{"formula": "Sc2GeSb", "sg": "Cmcm, No. 63", "xc": "DFT-r2SCAN", "number of 5s electrons per antimony atom in filled states": 1.6, "DOS-weighted average of E − E_F over occupied Sb 5s states [eV]": -9.49, "number of 5p electrons per antimony atom in filled states": 3.9, "DOS-weighted average of E − E_F over occupied Sb 5p states [eV]": -2.63}
{"formula": "AuInSe2", "sg": "I-42m", "xc": "r2SCAN+rVV10", "number of 5d electrons per gold atom in filled states": 9.6, "occupied Au 5d band centre relative to the VBM [eV]": -2.90, "number of 5s electrons per indium atom in filled states": 1.0, "occupied In 5s band centre relative to the VBM [eV]": -5.62, "number of 5p electrons per indium atom in filled states": 1.6, "number of 4p electrons per selenium atom in filled states": 4.5}
{"formula": "Ti4InSb", "sg": "C2/m, No. 12", "xc": "DFT-r2SCAN", "number of 3d electrons per titanium atom in filled states": 3.0, "DOS-weighted average of E − E_F over occupied Ti 3d states [eV]": -1.35, "number of 5s electrons per indium atom in filled states": 1.2, "DOS-weighted average of E − E_F over occupied In 5s states [eV]": -6.23, "number of 5p electrons per indium atom in filled states": 2.6, "DOS-weighted average of E − E_F over occupied In 5p states [eV]": -2.74}
{"formula": "ScZrRhAu", "sg": "P4mm, No. 99", "xc": "DFT-r2SCAN", "number of 3d electrons per scandium atom in filled states": 1.8, "DOS-weighted average of E − E_F over occupied Sc 3d states [eV]": -2.55, "number of 4d electrons per zirconium atom in filled states": 3.0, "DOS-weighted average of E − E_F over occupied Zr 4d states [eV]": -2.33, "number of 4d electrons per rhodium atom in filled states": 8.3, "DOS-weighted average of E − E_F over occupied Rh 4d states [eV]": -3.04}
{"formula": "Na3Eu3GaSb4", "sg": "P63mc, No. 186", "xc": "r2SCAN+rVV10", "number of 5d electrons per europium atom in filled states": 1.5, "number of 4f electrons per europium atom in filled states": 6.9, "DOS-weighted average of E − E_F over occupied Eu 4f states [eV]": -0.32, "number of 4s electrons per gallium atom in filled states": 1.0, "DOS-weighted average of E − E_F over occupied Ga 4s states [eV]": -7.63, "number of 4p electrons per gallium atom in filled states": 2.0}
{"formula": "Na4ZnP2", "sg": "R-3m, No. 166", "xc": "r2SCAN+rVV10", "number of 3d electrons per zinc atom in filled states": 9.9, "occupied Zn 3d band centre relative to the VBM [eV]": -6.90, "number of 3p electrons per phosphorus atom in filled states": 4.7, "occupied P 3p band centre relative to the VBM [eV]": -1.30}
{"formula": "YNpCl6", "sg": "C2, No. 5", "xc": "r2SCAN+rVV10", "number of 4d electrons per yttrium atom in filled states": 1.6, "number of 6d electrons per neptunium atom in filled states": 1.6, "number of 5f electrons per neptunium atom in filled states": 4.2, "occupied Np 5f band centre relative to the VBM [eV]": -0.22, "number of 3p electrons per chlorine atom in filled states": 5.4, "occupied Cl 3p band centre relative to the VBM [eV]": -3.77}
{"formula": "LaScIrO6", "sg": "P-31c", "xc": "DFT-r2SCAN", "number of 5d electrons per lanthanum atom in filled states": 1.0, "occupied La 5d band centre relative to the VBM [eV]": -3.30, "number of 4f electrons per lanthanum atom in filled states": 0.2, "occupied La 4f band centre relative to the VBM [eV]": -2.20, "number of 3d electrons per scandium atom in filled states": 1.2, "occupied Sc 3d band centre relative to the VBM [eV]": -3.20}
{"formula": "Hf4PtZn3", "sg": "Pmm2, No. 25", "xc": "DFT-r2SCAN", "number of 5d electrons per hafnium atom in filled states": 3.3, "DOS-weighted average of E − E_F over occupied Hf 5d states [eV]": -2.03, "number of 5d electrons per platinum atom in filled states": 8.8, "DOS-weighted average of E − E_F over occupied Pt 5d states [eV]": -4.37, "number of 3d electrons per zinc atom in filled states": 9.9, "DOS-weighted average of E − E_F over occupied Zn 3d states [eV]": -7.38}
{"formula": "Mn4GaGe3", "sg": "R3", "xc": "DFT-r2SCAN", "number of 4s electrons per germanium atom in filled states": 1.5, "DOS-weighted average of E − E_F over occupied Ge 4s states [eV]": -8.95, "number of 4p electrons per germanium atom in filled states": 3.0, "DOS-weighted average of E − E_F over occupied Ge 4p states [eV]": -3.96}
{"formula": "AgGaAl6", "sg": "P4/mmm, No. 123", "xc": "DFT-r2SCAN", "number of 3p electrons per aluminum atom in filled states": 2.1, "DOS-weighted average of E − E_F over occupied Al 3p states [eV]": -4.38}
{"formula": "La4SnSbS2", "sg": "P2/m, No. 10", "xc": "r2SCAN+rVV10", "number of 3p electrons per sulfur atom in filled states": 4.6, "DOS-weighted average of E − E_F over occupied S 3p states [eV]": -4.28}
{"formula": "1T-HfS2", "xc": "r2SCAN+rVV10", "number of 5d electrons per hafnium atom in filled states": 2.6, "number of 3p electrons per sulfur atom in filled states": 4.6, "occupied S 3p band centre relative to the VBM [eV]": -2.51}
{"formula": "Y3Co4Ni2", "sg": "P-6m2, No. 187", "xc": "DFT-r2SCAN", "number of 4d electrons per yttrium atom in filled states": 2.2, "DOS-weighted average of E − E_F over occupied Y 4d states [eV]": -2.45, "number of 3d electrons per cobalt atom in filled states": 7.8, "DOS-weighted average of E − E_F over occupied Co 3d states [eV]": -2.45, "number of 3d electrons per nickel atom in filled states": 8.8, "DOS-weighted average of E − E_F over occupied Ni 3d states [eV]": -2.39}
{"formula": "Mn2Zr3Se8", "sg": "C2/m", "xc": "r2SCAN+rVV10", "number of 3d electrons per manganese atom in filled states": 5.3, "occupied Mn 3d band centre relative to the VBM [eV]": -2.99, "number of 4d electrons per zirconium atom in filled states": 2.7, "number of 4p electrons per selenium atom in filled states": 4.7, "occupied Se 4p band centre relative to the VBM [eV]": -2.75}
{"formula": "Ca2Pd3Pt", "sg": "R-3m, No. 166", "xc": "DFT-r2SCAN", "number of 4d electrons per palladium atom in filled states": 9.5, "DOS-weighted average of E − E_F over occupied Pd 4d states [eV]": -2.94, "number of 5d electrons per platinum atom in filled states": 9.3, "DOS-weighted average of E − E_F over occupied Pt 5d states [eV]": -3.09}